Calculated properties

Sr2HfO3F2 [P4/nmm, no. 129] / HSE06+BSE / ground-state direct-exciton binding energy 0.806 eV / BSE refractive index at 589 nm 1.785
Mg2ScPd2 [C2/m, no. 12] / r2SCAN+SOC / volume per atom 18 Å3/atom
Mg2SnSiN4 [I-42m, no. 121], external pressure of 10 GPa / PBEsol / computed energy band gap 1.6 eV
LiTa3O8 [Cm, no. 8] / r2SCAN / maximum phonon frequency at Γ (simulation cell) 968.0 cm-1
Y2SbO2 [I4/mmm, no. 139] / LDA+U / D(E) averaged from about 0.2 eV below to about 0.2 eV above EF 0.132 states/eV per atom
PdAuNiSn2 [P3m1], -0.5% biaxial strain in the (10-10) plane / MACE-MPA-0 (machine-learned potential) (remark: without LO-TO splitting) / highest Γ-point phonon frequency 193 cm-1
MnAg2AuS4 [I-42m], +1% biaxial strain in the (001) plane, other dimensions held / MACE-MPA-0 (machine-learned potential) (remark: doubtful: it relaxed to a cell whose proportions differ from the given one's by over 8%; without LO-TO splitting) / highest Γ-point phonon frequency 336 cm-1
HfTaGe4 [C2/m] / SG4 / D(E) averaged from about 0.2 eV below to about 0.2 eV above EF 0.443 states/eV per atom
InGa3As4 [Pmm2, no. 25], ε_biax = +0.5% in the (010) plane / r2SCAN / elastic strain energy 0.546 meV atom⁻¹ / mean biaxial stress (tension positive) 0.721 GPa
GaAl3As3Sb [P3m1, no. 156], ε_biax = -2.4% in the (0001) plane / B1WC / computed energy band gap 1.1 eV
SrPtGa [P-6m2, no. 187] / vdW-DF-C09 / lowest zone-centre optic mode frequency (negative when imaginary) 83.15 cm-1
Mg2Zn2S3Te [P3m1] / PBEsol / Hill-averaged shear modulus GH 19.92 GPa / Young's modulus (Voigt–Reuss–Hill average) 53.53 GPa / elastic modulus C11 83.96 GPa / elastic modulus C12 44.14 GPa / elastic modulus C13 38.24 GPa / elastic modulus C33 106.1 GPa
TaNbN [P4/nmm] / PET-OMAD-S (machine-learned potential) / formation enthalpy -0.9 eV per atom
NiAs-type BaO [P63/mmc], -2% biaxial strain in the (11-20) plane / HSE06 / computed min. direct gap 3.796 eV / elastic strain energy 6.959 meV atom⁻¹ / mean biaxial stress (tension positive) -2.731 GPa; vs experimental value: unstrained BaO (NaCl type, Fm-3m): smallest direct gap = 3.98 eV (single crystal, 2 K, direct gap at X point)
Sc3AlN4 [Pm-3m, no. 221], external pressure of 2 GPa / r2SCAN / volume per atom 11 Å3/atom
BeCd4STe4 [Imm2, no. 44] / HSE06 / average nearest-neighbor distance for cadmium atoms 2.680 Å
AlSbO4 [P2/c, no. 13] / AM05 / computed energy band gap 2.3 eV
Bi2O2Te [Fmmm, no. 69] / r2SCAN / volume per atom 20 Å3/atom
ScAlN2 [I41/amd, no. 141], external pressure of 12 GPa / PBEsol / lowest zone-centre optic mode frequency (negative when imaginary) 233.0 cm-1 / direction-averaged lattice contribution to the thermal conductivity at 300 K 17.74 W/mK / in-plane (⊥ c) lattice thermal conductivity at 300 K 16.65 W/mK / orientation-averaged phonon thermal conductivity at 300 K for isotopically pure material 17.75 W/mK
NbRuCuAl [F-43m] / HSE06 / compression modulus 202 GPa
L12 TiCo3, ε_biax = +2.4% in the (110) plane / BLYP+SOC / D(E) averaged from about 0.2 eV below to about 0.2 eV above EF 1.198 states/eV per atom / highest spin moment of any atom 1.100 μB / magnitude of the largest atomic orbital magnetic moment 0.061 μB
K2CaH3F [Immm], -0.5% biaxial strain in the (001) plane / PBEsol+D4 / volume per atom 19 Å3/atom
Pb3Ge2Se2Te3 [Imm2, no. 44] / r2SCAN / effective mass of electrons 0.17 m_0
MoPt3Zn2 [P4/mmm, no. 123] / HSE06 / D(E) averaged from about 0.4 eV below to about 0.4 eV above EF 0.346 states/eV per atom
Ba2SrCaC4O12 [Pm, no. 6] / r2SCAN+rVV10 / formation enthalpy -2.5 eV per atom
BaCaAu2P2 [P-3m1] / PBEsol / formation enthalpy -0.9 eV per atom
BaCaAs2 [P-6m2, no. 187], under uniaxial strain of +2% in the [1-100] direction / r2SCAN (remark: without LO-TO splitting) / highest Γ-point phonon frequency 228 cm-1
InGeO3 [P-31m, no. 162] / r2SCAN+D3(BJ) (remark: doubtful) / phonon thermal conductivity along the c-axis at 300 K 17.46 W/mK
eta-Ti3N2 [R-3m], at 5 GPa / mBEEF / computed energy band gap 0.0 eV
Mg2Ir3Sb [P-3m1, no. 164] / PET-MAD-S 1.6 (machine-learned potential) / formation enthalpy -0.3 eV per atom
LaRu2Si2B [P4/mmm, no. 123] / PBEsol+SOC / D(E) averaged from about 0.2 eV below to about 0.2 eV above EF 0.441 states/eV per atom
CaIn2PbCl6 [R3, no. 146] / PBEsol / volume per atom 31 Å3/atom